compound & space group & case & functional & remark & result \\
\hline
an N vacancy near the interface of SiO2 on the polar faces of GaN & - & 3.9 Å into the GaN from interface 1, the Ga face, (0001), of GaN against SiO2, total charge +1, reaction: the N vacancy + H2 → 2 H on its cations & HSE06 & one path at one site in one model; the H2 is bound to the site; not checked against measurements & activation barrier in the forward direction 0.10 eV \\
substitutional Mn at a Si site of the coincidence interface joining Si-terminated NiSi$_2$(111) to Ti-terminated TiN(111) & - & most stable site, one solute atom per 0.88 nm², matched at 7:12 surface cells, rotated by 10.9°, TiN strained by -2.8% and -2.8% & r2SCAN & an idealized interface, with no sites tried inside the TiN & smallest Mn-Si spacing around the Mn solute 2.38 angstrom; smallest Mn-Ni spacing around the Mn solute 2.62 angstrom; Bader partial charge of the Mn impurity atom 0.70 e; magnetic moment of the Mn solute (Hirshfeld) 3.27 μ_B; Voronoi atomic volume of segregated Mn 13.9 Å³ \\
N$_2$H$_4$* → NH$_2$NH* + H* on Ru(10$\bar{1}$5) with 2.4 Me-amd per nm² & - & 1.69 nm² cell, Me-amd: N,N'-dimethylacetamidinate & rev-vdW-DF2 & the barrier may be too high, as the path starts above the reactants' lowest state & breaking N-H bond distance at the TS 1.49 angstrom; magnitude of the imaginary vibrational wavenumber at the saddle point, slab kept rigid 1225 1/cm; Bader charge on the adsorbate in the transition state (net) -0.24 e; ZPE correction to the forward barrier -0.25 eV \\
bare, unpassivated (101) surface of the anatase polymorph of TiO$_2$ & - & C atom (in C3H9Si; bonded to 3 H and Si; one of 3 alike) of the adsorbed product of the step SiMe3(NMe2) → SiMe3* + NMe2*, coverage 0.86 per nm² & HSE06 ΔSCF on r²SCAN+rVV10 geometries & not checked against measurements; the product may have lower forms & C 1s CLS (reference: C bonded to 3 H and 1 Si in gaseous TMSDMA) -0.07 eV \\
the transition state of the gas-phase protolysis SiHCl2N(CH3)2 + HCl → SiCl3N(CH3)2 + H2 & - & singlet path & ωB97X-D3(BJ) & - & interatomic distance R(Si-H) of the cleaving bond 1.70 angstrom; order of the breaking silicon-hydrogen bond from Mayer analysis 0.42; interatomic distance R(H-Cl) of the cleaving bond 1.71 angstrom; order of the breaking hydrogen-chlorine bond from Mayer analysis 0.27; incipient Si–Cl bond distance 2.52 angstrom; Mayer bond order (MBO) of the Si–Cl bond being formed 0.60 \\
bare Ni(111) & - & ordered monolayer of the carboxylic acid C13H10O2 (R-COOH → RCOO* + ½ H2, R = biphenyl-4-yl), 4.81 molecules per nm², 2 per cell & r²SCAN+rVV10 on rev-vdW-DF2 geometries & not checked against measurements & ΔE$_{rxn}$ per molecule (vs uncoated surface + gas, negative if favourable) -1.90 eV; bare-surface work function Φ$_0$ 5.04 eV \\
activated complex through which MoO$_2$Br$_2$ and TiCl$_4$ exchange ligands in the gas phase to form MoO$_2$BrCl and TiBrCl$_3$ & - & singlet path, step 2 of 2 & ωB97X-D3(BJ) & - & distance between the Ti and Br atoms that become bonded in the reaction 2.37 angstrom; MBO of the Ti–Br bond that forms in the reaction 0.97 \\
hydroxylated monoclinic ZrO2(-111), with 4.5 bridging OH per nm² & - & C atom (bonded to 3 H and C; one of 2 alike) of intact adsorbed AlMe2(OiPr), coverage 0.75 per nm² & r²SCAN ΔSCF on r²SCAN+rVV10 geometries & its lab check passed, but had no case like this; a bond of the surface opens & C 1s core-level binding energy (CLBE, from the surface's pre-adsorption vacuum level, aligned to one measured peak) 289.28 eV \\
gas-phase reaction MoH2Cp2 + cyclo[NHSiH2NHSiH2] → MoH(cyclo[NSiH2NHSiH2])Cp2 + H2 & - & second reactant: a molecular model of a silazane ring of two Si; surface modeled: silicon nitride & PW6B95-D3(BJ)//ωB97X-D3(BJ) & not checked against measurements; a structure keeps a stray imaginary mode & ΔH$_{rxn}$ at 298 K 21.0 kJ/mol \\
underdense amorphous InGaZnO$_4$ of density 5.53 g/cm³ & - & O atom (neighbours Ga at 2.00 Å (which has 5 O), In at 2.11 Å (4 O), Zn at 2.14 Å (4 O), In at 2.26 Å (5 O); 2.76 Å from the defect) at an O vacancy (charge +2; the missing O was bonded to 2 In, 1 Ga and 1 Zn; nearest metals Ga at 2.0 Å, Zn at 2.0 Å, In at 2.2 Å, In at 2.7 Å and In at 2.8 Å), 1 eV broadening, energy scale calibrated to ZnO's measured peak & r²SCAN with half a core hole & not checked against measurements; a learned potential made the glass & O K-edge XANES peak height (absolute cross section, peak 1 of 4) 0.87 Mb; oxygen K-edge photoabsorption cross section at peak 2 of 4 1.05 Mb; O K-edge absorption cross section at the 3rd of 4 peaks 0.88 Mb; O K-edge absorption cross section at the 4th of 4 peaks 0.57 Mb \\
one S atom on free-standing monolayer 1H-WSe$_2$ with two Se vacancies, one in each face and as close as they can be & - & - & rev-vdW-DF2 on r²SCAN+rVV10 geometries & barely checked against measurements & E$_{ads}$ at the preferred site (vs. isolated atom, > 0 if bound) 5.97 eV; energy relative to an adatom on the pristine sheet, at its deepest site -4.18 eV \\
4H-CSi & - & Ge-on-Si substitution neighboring a Be-on-Si substitution, 4H polytype, charge -1, spin 1/2, on the hexagonal site of Si and the hexagonal site of Si, about C1 symmetry, nucleus: Si with 4 C at 1.85 to 1.90 Å, 1.85 Å from the atom with the most spin, mean of 2 alike & r²SCAN on HSE06 geometries & the isotropic part lacks core polarization & isotropic part of the ²⁹Si hyperfine tensor 23.8 MHz; anisotropic part b of the silicon-29 hyperfine interaction (where A∥ = a + 2b) 0.49 MHz \\
reaction Al(CH3CH(CH2)CH3)2* + ZrCp2Cl2* → Al(CH3CH(CH2)CH3)2Cl* + ZrCp2Cl* on Al-terminated D023-ZrAl3(110) & - & - & harmonic transition-state theory on r²SCAN+rVV10//rev-vdW-DF2 & the same calculation in rev-vdW-DF2 missed its lab check on barriers & log10 k$_{fwd}$ (s⁻¹ per site, unit coverages) at 200 °C 4.0; log10 k$_{fwd}$ (s⁻¹ per site, unit coverages) at 300 °C 5.2; log10 k$_{fwd}$ (s⁻¹ per site, unit coverages) at 400 °C 6.0; log10 of the reverse rate coefficient in s⁻¹ per surface site at 300 °C, for unit coverages of the reacting species 2.4 \\
a-InGaZnO (In:Ga:Zn = 5:1:3) & - & O atom (bonded to 2 In, 1 Ga and 1 Zn; 2.57 Å from the defect) at an O vacancy with one H 3.8 Å away (charge -1; as H on metal; the missing O was bonded to 1 Ga and 2 Zn; the metals nearest to the vacant site are In at 1.6 Å, In at 1.8 Å, Zn at 1.9 Å, Zn at 3.5 Å and In at 3.6 Å) & HSE06 on r²SCAN geometries & such values missed their lab check; a learned potential made the glass; it may ionize in a larger cell; metals trap two of the electrons, and in HSE06 such forms are almost never as stable as charge +1 & ¹⁷O C_Q 2.35 MHz \\
α-cristobalite SiO$_2$(101) with 4.9 single Si-OH groups per nm² & - & reaction O-H* + VCl4 → O-VCl3* + HCl (first ligand exchange), 1.63 nm² cell & rev-vdW-DF2//r²SCAN+rVV10 & r2SCAN+rVV10 missed its lab check on barriers & activation energy from the adsorbed state 0.60 eV; relative energy of the transition state (zero = separated reactants) 0.09 eV; reverse activation energy from the adsorbed products 0.34 eV; overall energy barrier including desorption (largest rise from any state to a later one) 0.60 eV \\
amorphous In-Zn-O with In:Zn = 2:1 & - & H atom (of a hydroxyl; nearest O at 0.993 and 1.74 Å; its O has In at 2.23 Å (which has 5 O), In at 2.25 Å (5 O), In at 2.29 Å (6 O)) at interstitial H (charge +1; as a hydroxyl; nearest metals Zn at 2.3 Å, In at 2.6 Å, In at 2.7 Å, In at 2.8 Å and In at 3.0 Å) & r2SCAN & such values missed their lab check, which had only other elements; a learned potential made the glass & ²H NMR quadrupolar coupling parameter C_Q 0.210 MHz; electric-field-gradient (EFG) asymmetry η 0.06 \\
monoclinic Ga$_2$O$_3$ & - & As-on-Ga substitution, charge +1, spin 1/2, on the Ga site with 4 O at a mean 1.84 Å, about Cs symmetry, nucleus: Ga with 6 O at 1.91 to 2.10 Å, 3.52 Å from the atom with the most spin, mean of 2 alike & HSE06 & this charge is never the stable one; the isotropic part lacks core polarization & gallium-69 hyperfine parameter along the principal axis of weakest coupling 23.0 MHz; intermediate-magnitude principal value of the ⁶⁹Ga hyperfine tensor 23.1 MHz; ⁶⁹Ga A-tensor eigenvalue of largest magnitude 30.4 MHz \\
an O vacancy near the interface of amorphous HfO2 on amorphous In2O3 & - & 0.6 Å into the amorphous In2O3 from interface 1, at a site bonded to 1 Hf + 2 In & HISS & one site in one model; one charge is only metastable; the glass itself may hold the carrier; a lower state of another sort isn't counted; a lower structure may be missing; the same calculation in HSE06 missed its lab check & E$_t$ − E$_v$ (+2/+1), a-In$_2$O$_3$ 3.47 eV \\
Si–Ge bond cleavage in Si(OH)$_3$-Ge(SiH$_3$)$_3$ (a cluster model of SiGe) by HF in aqueous solution & - & 3 further explicit waters, etchant at 1 mol/L, associative path & ωB97M-V/SMD//B3LYP-D4 & this method missed its lab check & electronic energy of the exit-channel complex relative to the separated-reactant asymptote -142.9 kJ/mol \\
5-layer stack of InSe in AbbA BccB AbbA BccB CaaC stacking & - & sites lettered from the bottom, anions in capitals & r²SCAN+rVV10 & not checked against measurements & mean on-site electrostatic potential of layer 2 with respect to that of layer 1 (layers labeled from the bottom) 12.2 mV; interlayer charge transfer (electrons moving from layer 1 up to layer 2) 0.22 ×10¹² cm⁻²; mean on-site electrostatic potential of layer 3 with respect to that of layer 2 (layers labeled from the bottom) 4.0 mV; interlayer charge transfer (electrons moving from layer 2 up to layer 3) -0.38 ×10¹² cm⁻²; mean on-site electrostatic potential of layer 4 with respect to that of layer 3 (layers labeled from the bottom) -2.3 mV; interlayer charge transfer (electrons moving from layer 3 up to layer 4) 0.34 ×10¹² cm⁻² \\
bulk ZnTe (F-43m) in which 3.12% of the zinc sites are occupied by aluminum (impurity density 5.6×10²⁰ cm⁻³) & - & periodic array of neutral dopants, at the undoped r2SCAN+rVV10 lattice, no spin-orbit coupling & LAK on r²SCAN geometries & not checked against measurements & Fermi-surface band velocity as a fraction of the undoped band's, corrected for folding by the dopant superlattice 0.98; unfolded spectral weight at the Fermi level 97 %; fraction of the band's weight on aluminum at the Fermi surface 8.2 %; pre-doping band weight on the replaced atom at E$_F$ 1.7 % \\
CHC(O)CO(ads) → CHC(C)O(ads) + O(ads) on the Ir(100) surface & - & - & RPBE//rev-vdW-DF2 & not checked against measurements & surface reaction energy ΔE, each adsorbate in its own cell 0.00 eV \\
the gas-phase protolysis ReCl5 + H2O2 → Re(OOH)Cl4 + HCl & - & - & PBE0-D3(BJ)//ωB97X-D3(BJ) & the same calculation in ωB97M-V missed its lab check on transition metals' reaction enthalpies; strong spin-orbit coupling is left out & ΔH$_{rxn}$ at 298 K -20.7 kJ/mol \\
hydroxylated α-Al$_2$O$_3$(0001) surface bearing 15.3 bridging OH per nm² & - & reaction O-H* + Ge2H6 → O-GeH3* + GeH4 (first ligand exchange; GeH3 = germyl), 1.37 nm² cell & transition-state theory on RPBE//r²SCAN+rVV10 & r2SCAN+rVV10 missed its lab check on barriers & common logarithm of the reaction rate in s⁻¹ per open site under 1 Torr of reactant gas at 100 °C -31.2; common logarithm of the reaction rate in s⁻¹ per open site under 1 Torr of reactant gas at 200 °C -24.3; common logarithm of the reaction rate in s⁻¹ per open site under 1 Torr of reactant gas at 300 °C -19.8; common logarithm of the reaction rate in s⁻¹ per open site under 1 Torr of reactant gas at 400 °C -16.6 \\
polar orthorhombic Hf$_{0.5}$Zr$_{0.5}$O$_2$ (space group Pca2₁) & - & (011) film at -1% biaxial strain, one quasi-random Hf16Zr16O64 cell, uniform polarization reversal with oxygen crossing the cation planes, through Pbcm & LDA & the same calculation in r2SCAN+rVV10 missed its lab check; real films switch at far lower fields & intrinsic E$_c$ from the steepest slope of the path (forward) 16.5 MV/cm; E$_c$,int from the path's maximum slope, backward direction 16.7 MV/cm \\
cubic OsSi & Pm$\bar{3}$m, no. 221 & atomic site-swapping disorder, long-range order parameter 0.75, where 1 is ordered and 0 random, begun with parallel moments, atoms at rest, averaged over directions, two spin channels in parallel & PBEsol + Kubo-Greenwood & not checked against measurements; the true value may be far higher, owing to localization; run without spin, though such a defect may be magnetic; spin-orbit coupling, which is left out, would probably raise it; the lattice partly rebuilt itself on relaxing; relaxed without spin & ρ$_{res}$ 298 μΩ cm \\
gaseous YEt2(NH2)⁺ & - & doublet, rearranged, cation of: amidodiethylyttrium & ωB97X-D3(BJ) & - & Y partial atomic charge (Hirshfeld) 0.88 e; Hirshfeld ρ$_s$(Y) 0.12 \\
bare rutile SnO2(110) & - & C atom (in C2H3O2; bonded to 3 H and C) of reacted acetic acid (split into C2H3O2 (on Sn) and H (on O)), coverage 0.78 per nm² & PBEsol ΔSCF on r²SCAN+rVV10 geometries & its lab check passed, but had no case like this; other products may be lower & C 1s core-level binding energy (CLBE, from the surface's pre-adsorption vacuum level, aligned to one measured peak) 291.32 eV \\
cubic AlNi & Pm$\bar{3}$m, no. 221 & unsupported Ø 1.94 nm nanowire with [110] axial orientation, made, 102 atoms per repeat, as Al51Ni51 & RPBE on rescaled r²SCAN geometries & not checked against measurements & energy ΔE above the bulk crystalline phase (T = 0 K) 0.286 eV atom⁻¹; energy relative to bulk, normalised to the nominal surface area (T = 0 K) 1.83 J/m^2 \\
gas-phase ligand exchange V(N(CH3)2)4 + AlCl3 → V(N(CH3)2)3Cl + Al(N(CH3)2)Cl2 & - & - & PBE0-D3(BJ)//ωB97X-D3(BJ) & not checked against measurements & ΔH$_{rxn}$ at 298 K -29.0 kJ/mol \\
fivefold site of ScF$_3$(100) & - & ligand transfer F* + SOCl2 → Cl* + SOFCl, which hands Cl to a top Sc atom (originally bonded to 5 F), 1.62 nm² cell & r²SCAN+rVV10 & - & ΔE$_{ZPE}$ for the barrier measured from the adsorbed state -0.02 eV; ZPE correction to the transition-state energy (vs. separated reactants) 0.01 eV; ZPE correction to E$_{ads}$ before reaction 0.03 eV; zero-point energy correction to the reaction energy, from separated reactants to separated products 0.01 eV \\
tetragonal MoSi$_2$ & I4/mmm, no. 139 & $\mathrm{In_{i}}$ diffusion & optB86b-vdW on r²SCAN geometries & not checked against measurements; a lower, disordered structure isn't counted & barrier to migration parallel to the (001) plane 1.84 eV; upper bound on the 3D migration barrier 3.38 eV \\